DFT results

| formula | space group | method | optical dielectric constant (real part, 633 nm) | ε<sub>2</sub> at 633 nm |
|---|---|---|---|---|
| Cu3Au3Zn | P63/m | r2SCAN | -16 | 9.7 |
| AlHf<sub>4</sub>C<sub>3</sub> | P6<sub>3</sub>/mmc | r2SCAN | 6.3 | 20 |
| Ir<sub>9</sub>La<sub>2</sub>Ca | R-3m | r2SCAN | -5.9 | 32 |
| Ir<sub>5</sub>Sc | Cmmm | r2SCAN | -3.9 | 41 |
| Rh<sub>2</sub>SrSiP | I4mm | r2SCAN | 1.5 | 16 |
| InNi<sub>5</sub>BaP<sub>2</sub> | P4/mmm | r2SCAN | -3.1 | 13 |
| AuLaSbS | R-3m | r²SCAN+rVV10 | 9.3 | 8.0 |
| RhS<sub>2</sub>Br<sub>12</sub> | R-3m | r²SCAN+rVV10 | 9.4 | 1.5 |
| AuCu<sub>6</sub>Ni<sub>2</sub> | R-3m | r2SCAN | -11 | 22 |
| MgCu4In | F-43m | r2SCAN | -1.4 | 31 |
| Ga<sub>2</sub>Ir<sub>2</sub>Y | I4/mmm | r2SCAN | 2.6 | 20 |
| GaPbTeO<sub>6</sub> | P-31c | r2SCAN | 4.4 | 2.3 |
| Hf6Os7Al16 | Fm-3m | r2SCAN | -0.02 | 16 |
| SnTiRu<sub>2</sub> | P4/mmm | r2SCAN | 20 | 23 |
| Sc<sub>6</sub>Sb<sub>2</sub>P | P-62m | r2SCAN | -0.07 | 15 |
| Pd<sub>5</sub>SrAs<sub>2</sub> | Immm | r2SCAN | -0.44 | 14 |
| Al<sub>10</sub>Pd<sub>2</sub>Ca | Cmcm | r2SCAN | -16 | 33 |
| Ti4Sb2AsP | P-3m1 | r2SCAN | 5.5 | 15 |
| Zr<sub>4</sub>SiC<sub>2</sub> | Cmcm | r2SCAN | 7.8 | 14 |
| Ir<sub>5</sub>Ru<sub>3</sub> | Pmm2 | r2SCAN | -2.5 | 38 |
| Al<sub>4</sub>Cu<sub>4</sub>Ca<sub>3</sub> | I-43m | r2SCAN | -9.4 | 21 |
| Ag<sub>2</sub>Pd<sub>6</sub>Mg | P4<sub>2</sub>/mnm | r2SCAN | -9.0 | 17 |
| ZnNiTa | Pmma | r2SCAN | 2.0 | 25 |
| Pt<sub>3</sub>RhTa | C2/c | r2SCAN | 3.8 | 26 |